{"compound": "intermetallic Sr5Pt2Zn5", "space_group": "C2/m", "system": "(2 0 -3)-oriented surface", "method": "r²SCAN", "surface energy [J/m²]": 0.59}
{"compound": "NiAl6TiO12 (nickel aluminum titanium oxide)", "space_group": "R-3", "system": "ion: Cu, by: interstitial, directions: 1", "method": "a search for hops corrected in HSE06 (with a learned potential, which alone relaxed some or all structures)", "migration barrier for interstitial Cu along the easiest path, by HSE06 [eV]": 2.39}
{"compound": "CeZrC2 (cerium zirconium carbide)", "space_group": "R-3m", "method": "r²SCAN", "volume [Å³ per atom]": 15.2}
{"compound": "MnTiF8 (manganese titanium fluoride)", "space_group": "C2/m", "method": "HSE", "theoretical band gap [eV]": 3.66}
{"compound": "Al2PtOs3ZrHfBa", "space_group": "Pmmn", "method": "GGA-PBEsol", "bulk modulus [GPa]": 74}
{"compound": "Ir4Pt3PdNi8O32", "space_group": "P2", "method": "r²SCAN", "net magnetic moment [μB per atom]": 0.08}
{"compound": "antiferroelectric WMgPb2O6", "method": "r2SCAN+rVV10", "formation energy [eV per atom]": -2.15}
{"compound": "Co2Pt5Cu", "space_group": "I4/mmm", "system": "neutral Co vacancy, Co-rich", "method": "r²SCAN", "formation energy [eV]": 1.48}
{"compound": "Zr16TlPbC8Te6", "space_group": "Amm2", "method": "GGA-PBEsol", "bulk modulus [GPa]": 141}
{"compound": "ordered InSe0.5S0.5", "space_group": "R3m", "method": "r2SCAN+rVV10", "net magnetic moment [μB per atom]": 0.00}
{"compound": "GaVO2 (gallium vanadium oxide)", "space_group": "R-3m", "method": "r²SCAN", "bulk modulus [GPa]": 123}
{"compound": "Hf31WO64 (hafnium tungsten oxide)", "space_group": "P-42m", "method": "r²SCAN", "remark": "the magnetic order is undecided", "net magnetic moment [μB per atom]": 0.02}